First-principles data

With DFT (r2SCAN), we obtain for LiCuZnSnS2Se2 [P1, No. 1] a density of 4.499 g/cm³, a mean distance to the nearest neighbour of 2.363 Å, a lattice constant a of 5.558 Å, a lattice constant b of 5.561 Å, a lattice constant c of 6.890 Å and a mean distance from Cu to its 4 nearest neighbours of 2.359 Å.
With BLYP, we obtain for YPt2Al3 [P6/mmm, No. 191] a density of states within about 0.2 eV of the Fermi level of 0.426 states/eV per atom.
With r2SCAN+D3(BJ), we obtain for B2 RhAl [Pm-3m] (-2% uniaxial strain along [110]) a density of states within about 0.2 eV of the Fermi level of 0.267 states/eV per atom, a mean Fermi velocity of 5.767 10⁵ m/s, an energy relative to the unstrained cell of 5.160 meV/atom and a uniaxial stress, positive in tension of -6.258 GPa.
With GAM, we obtain for Li2TlAsO4 [I-42m, No. 121] a formation energy of -1.45 eV/atom.
Calculations on HfScZnGa [F-43m, No. 216] with DFT (r2SCAN) yield a formation energy of -0.42 eV/atom.
With hybrid DFT (HSE06), we obtain for WMoSn [I4/mmm, No. 139] (at 1.5 GPa) a lowest optical phonon at the zone centre (negative if imaginary) of 66.45 cm⁻¹.
Calculations on LiTiPtIn [F-43m] with MACE-MPA-0 (machine-learned potential) yield a shear modulus (Hill average) of 58.15 GPa, a Young's modulus (Hill average) of 152.4 GPa, an elastic constant C11 of 173.9 GPa, an elastic constant C12 of 114.2 GPa, an elastic constant C44 of 90.65 GPa and a Poisson's ratio (Hill average) of 0.310.
Calculations on SrZnSb [P63/mmc, No. 194] with hybrid DFT (HSE06) yield a computed band gap of 0.00 eV.
Calculations on SrMgCdN2 [I4mm, No. 107] (on the lattice of SrMgZnN2) with DFT (PBEsol) yield a lowest optical phonon at the zone centre (negative if imaginary) of -206.2 cm⁻¹.
With DFT (r2SCAN), we obtain for Ba3SrBi2In2S10 [Cm, No. 8] a volume of 27.2 Å³/atom.
Calculations on SrPbN2 [I-42d, No. 122] with mBEEF yield a volume of 18.8 Å³/atom.
Calculations on Ti3IrGa5 [P-62m, No. 189] with PET-OMat-S (machine-learned potential) yield a formation energy of -0.48 eV/atom.
Calculations on La2O3 (lanthanum sesquioxide) [Pbcn, No. 60] with DFT (PBEsol) yield a lattice constant a of 8.842 Å, a lattice constant b of 6.144 Å, a lattice constant c of 6.184 Å, a density of 6.441 g/cm³, a mean distance to the nearest neighbour of 2.370 Å and a mean distance from La to its 6 nearest neighbours of 2.435 Å. In the lab, La2O3 (P-3m1) shows a density of 6.51 g/cm³ (approximate).
With DFT (PBEsol), we obtain for chalcopyrite cadmium tin diarsenide (-1.5% biaxial strain in the (100) plane, other dimensions held) a lowest optical phonon at the zone centre (negative if imaginary) of 34.32 cm⁻¹.
With PET-OMat-S (machine-learned potential), we obtain for ScRuNiGa [F-43m, No. 216] a longitudinal speed of sound in a polycrystal of 5.549 km/s, a transverse speed of sound in a polycrystal of 2.926 km/s and an elastic Debye temperature of 399.9 K.
Calculations on Ga2B4As3Sb3 [P3m1] (-1% biaxial strain in the (0001) plane) with DFT (r2SCAN) yield a lowest optical phonon at the zone centre (negative if imaginary) of 50.20 cm⁻¹.